Simulation summary

At the r2SCAN+SOC level, electron transport in orthorhombic Pt2Ge3 (No. 62) (remark: The undoped crystal's own electrons and holes change the coefficient by 10 μV/K or more up to 10²¹ per cm³ at 300 K, up to 10²¹ at 600 K and up to 10²¹ at 900 K, and the second set's often at heavier doping and lower temperature too. Those values hang on the overlap, and on giving electrons and holes the same relaxation time) shows a maximum PF/τ at 300 K of 0.37 ×10¹⁰ W/(m K² s) and a maximum PF/τ at 600 K of 0.61 ×10¹⁰ W/(m K² s).

At the HSE06+SOC level, electron transport in rhombohedral Bi2Ge3Te6 (No. 166) shows a maximum PF/τ at 300 K with a Seebeck coefficient of at least 100 μV/K in magnitude of 3.0 ×10¹⁰ W/(m K² s).

According to HSE06, p-type conduction in cubic Sm3TlC (No. 221) has a maximum PF/τ at 300 K of 15 ×10¹⁰ W/(m K² s), a maximum PF/τ at 600 K of 50 ×10¹⁰ W/(m K² s) and a maximum PF/τ at 900 K of 73 ×10¹⁰ W/(m K² s).

According to HSE06+SOC, electron transport in rhombohedral InS (No. 160) has a maximum PF/τ at 300 K of 2.0 ×10¹⁰ W/(m K² s).

According to HSE06+SOC, electron transport in orthorhombic Sr2InAlS5 (No. 36) has a maximum PF/τ at 600 K of 25 ×10¹⁰ W/(m K² s).

At the HSE06+SOC level, p-type conduction in rhombohedral SrNiF6 (No. 166) shows a maximum PF/τ at 300 K of 9.0 ×10¹⁰ W/(m K² s), a maximum PF/τ at 600 K of 19 ×10¹⁰ W/(m K² s) and a maximum PF/τ at 900 K of 23 ×10¹⁰ W/(m K² s).

According to HSE06+SOC, p-type conduction in elpasolite-type (NH4)2NaInF6 (remark: The holes are so heavy that they may hop rather than move in bands, which the calculation assumes) has a maximum PF/τ at 300 K of 20 ×10¹⁰ W/(m K² s).

At the r2SCAN+SOC level, electron transport in trigonal Sr5Bi2Te2S6 (No. 164) (remark: The undoped crystal's own electrons and holes change the coefficient by 10 μV/K or more up to 10¹⁸ per cm³ at 600 K and up to 10¹⁸ at 900 K, and the second set's often at heavier doping and lower temperature too. Those values hang on the gap, and on giving electrons and holes the same relaxation time. r2SCAN usually makes a gap too narrow. HSE06 gives these bands a gap of 0.61 eV) shows a maximum PF/τ at 900 K with a Seebeck coefficient of at least 100 μV/K in magnitude of 5.3 ×10¹⁰ W/(m K² s).

According to r2SCAN+SOC, holes in La2SnO2S3 (Pnma) has a maximum PF/τ at 300 K with a Seebeck coefficient of at least 100 μV/K in magnitude of 5.4 ×10¹⁰ W/(m K² s).

According to HSE06+SOC, electrons in Ba2SiS4 (Pnma) has a maximum PF/τ at 900 K of 29 ×10¹⁰ W/(m K² s).

At the r2SCAN+SOC level, holes in W2MoSe4S2 (P3m1) (remark: The undoped crystal's own electrons and holes change the coefficient by 10 μV/K or more up to 10¹⁸ per cm³ at 600 K and up to 10¹⁹ at 900 K, and the second set's often at heavier doping and lower temperature too. Those values, of which some even have their sign reversed, hang on the gap, and on giving electrons and holes the same relaxation time. r2SCAN usually makes a gap too narrow. HSE06 gives these bands a gap of 0.84 eV) shows a maximum PF/τ at 300 K of 3.3 ×10¹⁰ W/(m K² s), a maximum PF/τ at 600 K of 9.9 ×10¹⁰ W/(m K² s) and a maximum PF/τ at 900 K of 21 ×10¹⁰ W/(m K² s).

According to r2SCAN+SOC, p-type conduction in monoclinic Y4C7 (No. 14) (remark: The undoped crystal's own electrons and holes change the coefficient by 10 μV/K or more up to 10¹⁹ per cm³ at 300 K, up to 10²⁰ at 600 K and up to 10²⁰ at 900 K, and the second set's often at heavier doping and lower temperature too. Those values, of which some even have their sign reversed, hang on the gap, and on giving electrons and holes the same relaxation time. r2SCAN usually makes a gap too narrow. HSE06 gives these bands a gap of 0.33 eV) has a maximum PF/τ at 300 K of 7.1 ×10¹⁰ W/(m K² s), a maximum PF/τ at 600 K of 20 ×10¹⁰ W/(m K² s) and a maximum PF/τ at 900 K of 32 ×10¹⁰ W/(m K² s).

At the r2SCAN+SOC level, holes in AlPSe4 (P-42c) shows a maximum PF/τ at 300 K of 4.0 ×10¹⁰ W/(m K² s), a maximum PF/τ at 600 K of 9.8 ×10¹⁰ W/(m K² s) and a maximum PF/τ at 900 K of 15 ×10¹⁰ W/(m K² s).

According to r2SCAN+SOC, p-type conduction in monoclinic SrCa3Hf4O12 (No. 6) has a maximum PF/τ at 600 K of 23 ×10¹⁰ W/(m K² s) and a maximum PF/τ at 900 K of 28 ×10¹⁰ W/(m K² s).

At the HSE06+SOC level, electron transport in orthorhombic ZrSe5 (No. 63) shows a maximum PF/τ at 300 K of 17 ×10¹⁰ W/(m K² s).

At the r2SCAN+SOC level, electron transport in orthorhombic BaTiO3 (No. 20) shows a maximum PF/τ at 300 K with a Seebeck coefficient of at least 100 μV/K in magnitude of 3.4 ×10¹⁰ W/(m K² s).

According to HSE06+SOC, p-type conduction in monoclinic C2H3CuN4S (No. 14) (remark: The holes are so heavy that they may hop rather than move in bands, which the calculation assumes) has a maximum PF/τ at 300 K of 12 ×10¹⁰ W/(m K² s), a maximum PF/τ at 600 K of 13 ×10¹⁰ W/(m K² s) and a maximum PF/τ at 900 K of 12 ×10¹⁰ W/(m K² s).

According to r2SCAN+SOC, electrons in LaAuSb (P63/mmc) (remark: The undoped crystal's own electrons and holes change the coefficient by 10 μV/K or more up to 10²⁰ per cm³ at 300 K, up to 10²⁰ at 600 K and up to 10²⁰ at 900 K, and the second set's often at heavier doping and lower temperature too. Those values, of which some even have their sign reversed, hang on the overlap, and on giving electrons and holes the same relaxation time. r2SCAN can close a real gap) has a maximum PF/τ at 300 K of 5.1 ×10¹⁰ W/(m K² s).

According to HSE06+SOC, p-type conduction in monoclinic Ca3SiN3F (No. 15) has a maximum PF/τ at 300 K of 9.5 ×10¹⁰ W/(m K² s) and a maximum PF/τ at 600 K of 12 ×10¹⁰ W/(m K² s).

According to r2SCAN+SOC, p-type conduction in stibnite Sb2S3 (No. 62) has a maximum PF/τ at 900 K of 39 ×10¹⁰ W/(m K² s).

According to HSE06+SOC, p-type conduction in orthorhombic Ba2GeS4 (No. 62) has a maximum PF/τ at 300 K with a Seebeck coefficient of at least 100 μV/K in magnitude of 14 ×10¹⁰ W/(m K² s).

According to r2SCAN+SOC, holes in Bi2P4O13 (C2/c) has a maximum PF/τ at 300 K of 8.7 ×10¹⁰ W/(m K² s), a maximum PF/τ at 600 K of 12 ×10¹⁰ W/(m K² s) and a maximum PF/τ at 900 K of 13 ×10¹⁰ W/(m K² s).

At the r2SCAN+SOC level, electron transport in orthorhombic ScB2C2 (No. 55) (remark: The undoped crystal's own electrons and holes change the coefficient by 10 μV/K or more up to 10²¹ per cm³ at 300 K, up to 10²¹ at 600 K and up to 10²¹ at 900 K, and the second set's often at heavier doping and lower temperature too. Those values hang on the overlap, and on giving electrons and holes the same relaxation time. r2SCAN can close a real gap) shows a maximum PF/τ at 300 K of 0.30 ×10¹⁰ W/(m K² s), a maximum PF/τ at 600 K of 0.96 ×10¹⁰ W/(m K² s) and a maximum PF/τ at 900 K of 1.7 ×10¹⁰ W/(m K² s).

According to r2SCAN+SOC, holes in Ba3Se2S (P-3m1) has a maximum PF/τ at 300 K with a Seebeck coefficient of at least 100 μV/K in magnitude of 15 ×10¹⁰ W/(m K² s).

At the r2SCAN+SOC level, p-type conduction in monoclinic Zn3Ta2O8 (No. 15) (remark: The holes are so heavy that they may hop rather than move in bands, which the calculation assumes) shows a maximum PF/τ at 600 K of 20 ×10¹⁰ W/(m K² s) and a maximum PF/τ at 900 K of 21 ×10¹⁰ W/(m K² s).

At the HSE06+SOC level, p-type conduction in hexagonal MgS (No. 186) shows a maximum PF/τ at 300 K of 11 ×10¹⁰ W/(m K² s) and a maximum PF/τ at 600 K of 33 ×10¹⁰ W/(m K² s).

According to r2SCAN+SOC, p-type conduction in triclinic Ba5Ti2N6 (No. 2) has a maximum PF/τ at 600 K of 13 ×10¹⁰ W/(m K² s) and a maximum PF/τ at 900 K of 13 ×10¹⁰ W/(m K² s).

At the r2SCAN+SOC level, holes in MgZn4Te5 (P3m1) shows a maximum PF/τ at 300 K of 3.2 ×10¹⁰ W/(m K² s) and a maximum PF/τ at 600 K of 9.2 ×10¹⁰ W/(m K² s).

According to r2SCAN+SOC, p-type conduction in orthorhombic AgAsS (No. 62) (remark: The undoped crystal's own electrons and holes change the coefficient by 10 μV/K or more up to 10¹⁸ per cm³ at 300 K, up to 10¹⁹ at 600 K and up to 10²⁰ at 900 K, and the second set's often at heavier doping and lower temperature too. Those values, of which some even have their sign reversed, hang on the gap, and on giving electrons and holes the same relaxation time. r2SCAN usually makes a gap too narrow. HSE06 gives these bands a gap of 0.60 eV) has a maximum PF/τ at 300 K of 6.8 ×10¹⁰ W/(m K² s), a maximum PF/τ at 600 K of 20 ×10¹⁰ W/(m K² s) and a maximum PF/τ at 900 K of 35 ×10¹⁰ W/(m K² s).

According to r2SCAN+SOC, electrons in PbS3 (P21/m) (remark: The undoped crystal's own electrons and holes change the coefficient by 10 μV/K or more up to 10¹⁸ per cm³ at 600 K and up to 10¹⁹ at 900 K, and the second set's often at heavier doping and lower temperature too. Those values hang on the gap, and on giving electrons and holes the same relaxation time. r2SCAN usually makes a gap too narrow. HSE06 gives these bands a gap of 0.60 eV) has a maximum PF/τ at 900 K with a Seebeck coefficient of at least 100 μV/K in magnitude of 23 ×10¹⁰ W/(m K² s).

According to r2SCAN+SOC, holes in KCaF3 (Pnma) (remark: The holes are so heavy that they may hop rather than move in bands, which the calculation assumes) has a maximum PF/τ at 300 K of 12 ×10¹⁰ W/(m K² s), a maximum PF/τ at 600 K of 13 ×10¹⁰ W/(m K² s) and a maximum PF/τ at 900 K of 13 ×10¹⁰ W/(m K² s).

According to r2SCAN+SOC, p-type conduction in orthorhombic Sr3Hf2O7 (No. 68) has a maximum PF/τ at 300 K of 10 ×10¹⁰ W/(m K² s), a maximum PF/τ at 600 K of 21 ×10¹⁰ W/(m K² s) and a maximum PF/τ at 900 K of 25 ×10¹⁰ W/(m K² s).